KTa3O8 (P2_1/c); r2SCAN; κL along a at 300 K (BTE, r2SCAN): 1.59 W/(m K); phonon thermal conductivity along b at 300 K from r²SCAN Boltzmann transport calculations: 3.20 W/(m K); c-axis κ_lat at 300 K from first-principles Boltzmann transport (r²SCAN): 1.48 W/(m K); phonon MFP at 50% of cumulative κL at 300 K from the Boltzmann transport equation with r2SCAN: 13.7 nm; isotropic average of the lattice thermal conductivity tensor at 300 K without isotopic disorder (phonon Boltzmann equation, r2SCAN meta-GGA): 2.06 W/(m K); r2SCAN BTE 4ph share of heat-carrying phonon scattering at T = 300 K: 8.7 %
Ag2CdSiTeSe3 (Cm); r2SCAN+rVV10; E_form: -0.3 eV per atom
MgHgZn2O4 (I-42m); r2SCAN; calculated bandgap energy: 0.7 eV
BaMn2O4 (Pbcm), double counting: following, bands: pbesol, kelvin: 600, wavelength: 633; PBEsol+DMFT at 600 K with no U on the anions, paramagnetic, at long wavelengths; DMFT refractive index n in the long-wavelength limit: 2.24
MoGeAs (C2/m), (20-1) face; r2SCAN; work function φ: 4.7 eV
SrZnAsF (P4/nmm), (101) face; r2SCAN; surface energy γ: 0.7 J/m^2
LuZn3N3 (P6_3/mmc); an optimally tuned hybrid (PBE-based); tuned short-range exact-exchange admixture: 16.8 %; quadratic spread of the Wannier function used to tune the functional: 1.94 Å²
Ti4NiC2 (Cmcm); r2SCAN; mass per unit volume: 5.26 g cm⁻³; signed distance to the hull of all other phases (positive above): 39 meV/atom; E_coh per atom: 6.24 eV per atom; total DOS at the Fermi energy: 0.48 per eV per atom
Ag2GeO3 (P2_12_12_1); HSE06; calculated bandgap energy: 1.5 eV; vs experiment: Ag2GeO3 (phase not stated): band gap = 1.8 eV
BaSrHfZrO6 (F-43m); r2SCAN; net spin moment: 0.0 μB per atom
NaCa3RuO6 (R-3c), temperature: 300, mass of: Na, mass: 200.0; Boltzmann equation in r2SCAN, with Na's mass set to 200 (remark: without scattering by spins); b-direction κph at 300 K from the Peierls–Boltzmann equation at the r²SCAN level, with one element assigned a different atomic mass: 2.82 W/(m K); phonon thermal conductivity in the c direction at 300 K from the BTE with r2SCAN force constants and one element assigned a different mass: 4.49 W/(m K)
SrAg4Sb2 (R-3m); r2SCAN+rVV10; bulk elastic modulus: 61 GPa
BeAl2S4 (I-4), temperature: 300; Boltzmann equation in r2SCAN; κl,avg at T = 300 K (r²SCAN): 23.86 W/(m K); r2SCAN BTE phonon thermal conductivity κph in the direction of poorest heat conduction at 300 K: 22.45 W/(m K); lattice thermal conductivity anisotropy ratio κ_max/κ_min at 300 K (BTE, r2SCAN): 1.19; average frequency-normalised phonon broadening at 300 K at the r2SCAN level: 0.5 %; Wigner coherence term as a fraction of the total lattice thermal conductivity at 300 K (r2SCAN, Boltzmann transport): 0.27 %
NdCd6 (P4/mmm), (001) face; r2SCAN; surface energy γ: 0.7 J/m^2
B1 BaTe; perturbation theory (r2SCAN); electronic contribution to the dielectric constant as entered in AMSET: 5.3
hexagonal ZnIn2S4 (P-3m1); r2SCAN+rVV10; κL along a at 300 K (BTE, r2SCAN): 5.64 W/(m K); phonon thermal conductivity along b at 300 K from r²SCAN Boltzmann transport calculations: 5.64 W/(m K); c-axis κ_lat at 300 K from first-principles Boltzmann transport (r²SCAN): 0.81 W/(m K); phonon MFP at 50% of cumulative κL at 300 K from the Boltzmann transport equation with r2SCAN: 30.8 nm; isotropic average of the lattice thermal conductivity tensor at 300 K without isotopic disorder (phonon Boltzmann equation, r2SCAN meta-GGA): 4.08 W/(m K); r2SCAN BTE 4ph share of heat-carrying phonon scattering at T = 300 K: 12.1 %